When Ga2TaO3 [P-1] is calculated with r²SCAN, the magnetic moment per atom is 0.00 μB per atom.
When the Cs6CdBr6Cl2(210) surface [Fm-3m] is calculated with r2SCAN+rVV10, the surface energy per unit area is 0.19 J/m².
When Lu2Co3NiTl2 [Pmm2] (double counting: fixed, kelvin: 600) is calculated with PBEsol+DMFT at 600 K with a fixed double counting, paramagnetic, the PM-state E_gap (DMFT) is 0.0 eV, the correlation-induced mass enhancement calculated with DMFT is 2.50, the coefficient of the T-linear electronic heat capacity per formula unit in DMFT is 83.8 mJ/(mol K²), the largest persistent on-site moment along one axis in the paramagnetic DMFT solution is 0.94 μ_B and the maximum root-mean-square z component of the instantaneous local moment in DMFT is 1.63 μ_B.
When the (112) surface of Cu3Rh2Ir6PS16 [I-42m] is calculated with r²SCAN, the surface energy per unit area is 0.88 J/m².
When Cs2MnInF6 [P4_2/mmc] is calculated with r²SCAN, the density ρ is 4.93 g/cc, the E_compound − E_competing phases is 57 meV per atom and the crystal binding energy relative to isolated atoms is 4.05 eV/atom.
We ran r2SCAN+rVV10 on NaLiS [Pnma] and found that its magnetic moment per atom is 0.00 μB per atom.
When tellurium disulfide (TeS2) [P2/c] is calculated with r2SCAN+D4, the shear modulus is 9 GPa and the tensile modulus is 22 GPa.
When AuGaHfO3 [Pbca] is calculated with r²SCAN, the ΔH_f is -2.43 eV/atom.
We ran GGA-PBEsol on Rh2Si [Fm-3m] and found that its bulk modulus B is 229 GPa.
We ran r²SCAN on the (001) surface of Y2Cr2C3 [C2/m] and found that its surface energy per unit area is 1.53 J/m².
We ran r²SCAN on the NaCdP(103) surface [P4/nmm] and found that its surface energy per unit area is 0.48 J/m².
When Fe3Rh3Pt2 [R-3m] is calculated with r²SCAN, the magnetic moment per atom is 1.49 μB per atom.
When ScV2Ge [P4_2/n] is calculated with r²SCAN, the V/N is 17.0 Å³ per atom.
We ran AFQMC on cohesion (with the RPA's size correction) on Be3WN4 [Pmn2_1] and found that its AFQMC cohesive energy is 5.78 eV/atom and its relative correlation contribution to the cohesive energy is 42 %.
When CsBiSe2 [R-3m] is calculated with DD-r2SCANH with spin-orbit coupling, the offset of the lowest direct gap above the band gap computed with DD-r²SCANH is 0.31 eV.
When Cs2SrSi4 [P213] is calculated with HSE06, the computed bandgap is 2.35 eV.
When the (10-13) surface of V3W2B4C3 [P-6m2] is calculated with r²SCAN, the surface energy per unit area is 3.12 J/m².
When Li2Zn3P2H2 [I-42d] is calculated with r²SCAN, the magnetic moment per atom is 0.00 μB per atom.
We ran r²SCAN on SiTe3 [Pna2_1] and found that its ΔH_f is -0.07 eV/atom.
When LaVAl2 [Pmmn] is calculated with r²SCAN, the magnetic moment per atom is 0.00 μB per atom.
When Cu2Al2O5 [P2/m] is calculated with r²SCAN, the V/N is 9.9 Å³ per atom.
When CaMn2N2 [P-3m1] is calculated with r²SCAN, the bulk modulus B is 115 GPa.
When Al3SiBC4 [R3m] is calculated with r²SCAN, the magnetic moment per atom is 0.00 μB per atom.
When RbVO2 [Ima2] is calculated with r2SCAN+U, the density ρ is 4.01 g/cc and the E_compound − E_competing phases is 112 meV per atom.
When KNb2Fe4P4 [I4/mmm] (double counting: fixed, bands: r2scan, kelvin: 600) is calculated with r2SCAN+DMFT at 600 K with a fixed double counting, the percentage of magnetic-ion-derived states at the poorer edge of the DMFT gap E_g, reported as 0 if E_g is zero or set by a wide band is 0.00 %.
When Te8O17F15 [P1] is calculated with HSE06, the V/N is 15.0 Å³ per atom.
When the Fr2SrCdAt6(112) surface [I4/m] is calculated with r2SCAN+rVV10, the surface energy per unit area is 0.24 J/m².
When the ordered Na0.5Li0.5Sn(0001) surface [R-3m] is calculated with r²SCAN, the workfunction is 2.34 eV.
We ran r2SCAN+U on CuSiO3 [Pmc21] and found that its magnetic moment per atom is 0.00 μB per atom.
We ran r²SCAN on Ru4O9 [C2/c] and found that its magnetic moment per atom is 0.00 μB per atom.
When Cu2MnTiO6 [P1] is calculated with r2SCAN+U, the density ρ is 5.50 g/cc.
We ran HSE06 on PaSn [Immm] and found that its computed bandgap is 0.00 eV.